| compound | space group | system | theory | remark | result |
|---|---|---|---|---|---|
| Lu5Au2Te2 | Cmce | r2SCAN structure, axes b < c < a | HSE06 | without dispersion, so weakly bound layers or chains may lie too far apart | product ρλ of resistivity and mean free path (constant mean free path, along a) 105 ×10⁻¹⁶ Ω m²; product ρλ of resistivity and mean free path (constant mean free path, along b) 32.6 ×10⁻¹⁶ Ω m²; product ρλ of resistivity and mean free path (constant mean free path, along c) 27.1 ×10⁻¹⁶ Ω m²; product ρλ of resistivity and mean free path (constant mean free path, from the conductivity's mean over directions) 38.9 ×10⁻¹⁶ Ω m² |
| LiMgPdSb | F-43m | r2SCAN structure | HSE06 | the lattice has imaginary phonons at 295 K in one or more functionals | product ρλ of resistivity and mean free path (constant mean free path) 65.8 ×10⁻¹⁶ Ω m² |
| La4C5Cl2 | C2/m | r2SCAN structure, axes b < c < a | PBEsol | - | product ρλ of resistivity and mean free path (constant mean free path, from the conductivity's mean over directions) 29.2 ×10⁻¹⁶ Ω m² |
| ScRh6P4 | P-6, no. 174 | r2SCAN structure | HSE06 | - | product ρλ of resistivity and mean free path (constant mean free path, along a) 73.2 ×10⁻¹⁶ Ω m²; product ρλ of resistivity and mean free path (constant mean free path, along c) 17.8 ×10⁻¹⁶ Ω m²; product ρλ of resistivity and mean free path (constant mean free path, from the conductivity's mean over directions) 36.0 ×10⁻¹⁶ Ω m² |
| yttrium hexaboride (YB6) | Pm-3m, no. 221 | r2SCAN structure | PBEsol | - | product ρλ of resistivity and mean free path (constant mean free path) 15.6 ×10⁻¹⁶ Ω m² |
| Y6Pt13Al4 | Im-3m, no. 229 | r2SCAN structure | PBEsol | - | product ρλ of resistivity and mean free path (constant mean free path) 29.7 ×10⁻¹⁶ Ω m² |
| Ca2Cu2Ga | Immm, no. 71 | r2SCAN structure, axes a < b < c | r2SCAN | - | product ρλ of resistivity and mean free path (constant mean free path, along a) 10.6 ×10⁻¹⁶ Ω m²; product ρλ of resistivity and mean free path (constant mean free path, along b) 16.4 ×10⁻¹⁶ Ω m²; product ρλ of resistivity and mean free path (constant mean free path, along c) 37.5 ×10⁻¹⁶ Ω m²; product ρλ of resistivity and mean free path (constant mean free path, from the conductivity's mean over directions) 16.5 ×10⁻¹⁶ Ω m² |
| Ni3Ti-type HfPt3 | - | r2SCAN structure | r2SCAN with spin–orbit coupling | - | product ρλ of resistivity and mean free path (constant mean free path, along a) 119 ×10⁻¹⁶ Ω m²; product ρλ of resistivity and mean free path (constant mean free path, along c) 54.9 ×10⁻¹⁶ Ω m²; product ρλ of resistivity and mean free path (constant mean free path, from the conductivity's mean over directions) 85.5 ×10⁻¹⁶ Ω m² |
| NbS3-HP | P21/m | r2SCAN structure, axes b < a < c | r2SCAN with spin–orbit coupling | without dispersion, so weakly bound layers or chains may lie too far apart | product ρλ of resistivity and mean free path (constant mean free path, from the conductivity's mean over directions) 66.9 ×10⁻¹⁶ Ω m² |
| Zr5AgIn3 | P63/mcm, no. 193 | r2SCAN structure | HSE06 | - | product ρλ of resistivity and mean free path (constant mean free path, along a) 33.1 ×10⁻¹⁶ Ω m²; product ρλ of resistivity and mean free path (constant mean free path, along c) 10.2 ×10⁻¹⁶ Ω m²; product ρλ of resistivity and mean free path (constant mean free path, from the conductivity's mean over directions) 18.9 ×10⁻¹⁶ Ω m² |
| LaPtAl | Pnma, no. 62 | r2SCAN structure, axes b < a < c | r2SCAN with spin–orbit coupling | - | product ρλ of resistivity and mean free path (constant mean free path, along a) 26.3 ×10⁻¹⁶ Ω m²; product ρλ of resistivity and mean free path (constant mean free path, along b) 31.7 ×10⁻¹⁶ Ω m²; product ρλ of resistivity and mean free path (constant mean free path, along c) 52.5 ×10⁻¹⁶ Ω m²; product ρλ of resistivity and mean free path (constant mean free path, from the conductivity's mean over directions) 33.8 ×10⁻¹⁶ Ω m² |
| Zr2Ni2In | P4/mbm, no. 127 | r2SCAN structure | r2SCAN | - | product ρλ of resistivity and mean free path (constant mean free path, along a) 29.3 ×10⁻¹⁶ Ω m²; product ρλ of resistivity and mean free path (constant mean free path, along c) 7.98 ×10⁻¹⁶ Ω m²; product ρλ of resistivity and mean free path (constant mean free path, from the conductivity's mean over directions) 15.5 ×10⁻¹⁶ Ω m² |